DFT results

r2SCAN meta-GGA predicts that CaCu2BS4 (space group I-42m) has a density of states at the Fermi energy of 0.48 per eV per atom.